Simulation summary

r²SCAN predicts that rhombohedral MgMo6O12 (R-3) has a shear modulus of 77 GPa and a Young's modulus of 190 GPa. r2SCAN+rVV10 predicts that the (310) facet of cubic CsRu(CN)3 (I-43m) (remark: may be polar) has a surface energy of 0.82 J/m². r²SCAN predicts that cubic K8NbMo7O24 (Pm-3m) has a shear modulus of 128 GPa and a Young's modulus of 319 GPa. r2SCAN+U predicts that rhombohedral Ni9O14 (R3) (remark: without scattering by electrons or spins; metallic, and in good metals electrons carry most of the heat; the lattice part leaves out scattering by electrons, so may be too high) has a lattice thermal conductivity along a at 300 K by the Boltzmann equation in r2SCAN+U of 16.51 W/(m K), a lattice thermal conductivity along b at 300 K by the Boltzmann equation in r2SCAN+U of 16.51 W/(m K), a lattice thermal conductivity along c at 300 K by the Boltzmann equation in r2SCAN+U of 13.96 W/(m K), a lattice thermal conductivity in its best direction at 300 K by the Boltzmann equation in r2SCAN+U of 16.51 W/(m K) and a mean lattice thermal conductivity with one isotope of each element at 300 K by the Boltzmann equation in r2SCAN+U of 15.87 W/(m K). r²SCAN predicts that the (01-12) facet of rhombohedral Ga3SiAs3 (R3) has a surface energy of 0.86 J/m². Boltzmann equation in r2SCAN+rVV10 predicts that Li2W4O8I3Br7 (P-1) (temperature: 300) has a mean lattice thermal conductivity in r2SCAN with dispersion forces at 300 K of 2.25 W/(m K), a mean width of the phonons, as a share of their frequency, at 300 K by the Boltzmann equation in r2SCAN of 6.90 % and a share of the lattice thermal conductivity that is tunnelling between modes at 300 K by the Boltzmann equation in r2SCAN of 17.00 %. SCAN predicts that orthorhombic GeRu3O8 (Pmmm) has a largest atomic moment of 0.94 μB and a magnetisation of 0.00 T. r2SCAN+rVV10 gives Nb2OTe4Cl10 (P-1) a density of 3.81 g/cm³, an energy above competing phases of -4 meV/atom and a cohesive energy of 3.59 eV/atom. HSE predicts that triclinic PbSe4 (P1) has a calculated least direct gap of 1.39 eV and a calculated band gap with spin-orbit coupling of 0.90 eV. r²SCAN predicts that monoclinic BAsO3 (Cc) has a magnetic moment of 0.00 μB per atom. r²SCAN gives the (120) surface of Cs2RbHf3Ge3SbO16 (Pc) a surface energy of 0.80 J/m². r²SCAN predicts that trigonal BaGe2 (P-3m1) has a bulk modulus of 48 GPa. r²SCAN predicts that orthorhombic TaWPS (Pmm2) has a magnetic moment of 0.00 μB per atom. GGA-PBEsol gives hexagonal Sc2ZnB6 (P6/mmm) a volume of 9.5 Å³ per atom. r²SCAN gives trigonal Au2GaAlO4 (P-3m1) a magnetic moment of 0.00 μB per atom. r2SCAN+rVV10 predicts that the (1-10) facet of triclinic Sr3Ag8TiNb3O13 (P-1) has a surface energy of 1.23 J/m². Boltzmann equation in PET-MAD, on a structure that the potential relaxed and DFT didn't predicts that orthorhombic RaCd2Sb2 (Pnma) (temperature: 300) has a share of the lattice thermal conductivity that is tunnelling between modes at 300 K by the Boltzmann equation in a learned potential of 16.04 %, a share of the heat-carrying phonons' scattering that is by four-phonon collisions at 300 K by the Boltzmann equation in a learned potential of 13.7 %, a free path beyond which half of the heat is carried at 300 K by the Boltzmann equation in a learned potential of 13.4 nm, a lattice thermal conductivity along a at 300 K by the Boltzmann equation in a learned potential of 0.54 W/(m K), a lattice thermal conductivity along b at 300 K by the Boltzmann equation in a learned potential of 0.84 W/(m K) and a lattice thermal conductivity along c at 300 K by the Boltzmann equation in a learned potential of 0.53 W/(m K). r2SCAN+rVV10 predicts that rhombohedral BiSbSe3 (R3m) has a volume of 28.2 Å³ per atom. the Boltzmann equation for a metal (on r2SCAN's electron-phonon coupling, with PBEsol's spin-orbit correction) gives cubic Pt2Ga (Fm-3m) (spin-orbit: if heavy) a phonon-limited resistivity at 300 K in r2SCAN, with any correction for spin-orbit coupling of 4.74 μΩ cm, a phonon-limited resistivity at 300 K along the best direction in r2SCAN, with any correction for spin-orbit coupling of 4.74 μΩ cm, a ratio of the highest to the lowest resistivity by direction in r2SCAN, with any correction for spin-orbit coupling of 1.00, a mean free path of electrons at 300 K in r2SCAN, with any correction for spin-orbit coupling of 25.7 nm, a Drude lifetime of the electrons at 300 K of 21.9 fs and a resistivity at 300 K of a square wire 8 nm wide in r2SCAN, with any correction for spin-orbit coupling of 20.8 μΩ cm. r2SCAN+rVV10 gives tetragonal Mg2Pd2GeTe (P-4m2) a magnetic moment of 0.00 μB per atom. r²SCAN predicts that tetragonal Be2B4C5 (I-4m2) has a magnetic moment of 0.00 μB per atom. r²SCAN gives cubic W3Mn (Fm-3m) a largest atomic moment of 2.74 μB, a magnetisation of 0.35 T, a size of the spin polarisation at Fermi level of 48 % and a lead of parallel spins over the best other order of 87 meV per magnetic atom. r²SCAN predicts that MgZr2N3 (Immm) (spin-orbit: if heavy) has a resistivity at 300 K of a square wire 8 nm wide in r2SCAN, with any correction for spin-orbit coupling of 32.4 μΩ cm. HSE gives alpha-PbO2 (Pbcn) a calculated least direct gap of 0.20 eV. r2SCAN+U predicts that orthorhombic NiPt3O6 (Pbam) has a volume of 11.1 Å³ per atom. r²SCAN predicts that the (01-12) surface of AlGe2Si2As (P3m1) (remark: may be polar) has a surface energy of 1.30 J/m². r²SCAN gives rhombohedral ScSiSe3 (R-3) a bulk modulus of 23 GPa. r2SCAN+U predicts that monoclinic KLiV2Si4O12 (C2/m) has a density of 3.21 g/cm³ and an energy above competing phases of 2 meV/atom. r2SCAN+rVV10 gives trigonal KNaSn2Sb2 (P3m1) a magnetic moment of 0.00 μB per atom. r²SCAN gives orthorhombic LiZnInAsP (Pmm2) a bulk modulus of 63 GPa. a learned potential, harmonic, on a structure that the potential relaxed and DFT didn't gives rhombohedral LaBiAl2O6 (R3) a lowest optical phonon at Γ (negative if imaginary) by a learned potential of 70 cm⁻¹, a highest phonon at Γ without the LO shift by a learned potential of 775 cm⁻¹, a lowest phonon among the waves that double the cell (negative if imaginary) by a learned potential of 59 cm⁻¹, a most imaginary phonon (negative, or 0 if there is none) by a learned potential of 0 cm⁻¹, a top of the phonon spectrum by a learned potential of 778 cm⁻¹ and a mean phonon frequency by a learned potential of 374 cm⁻¹. r2SCAN+U+rVV10 predicts that the (10-1) facet of monoclinic WOF6 (Cm) has a surface energy of 0.11 J/m².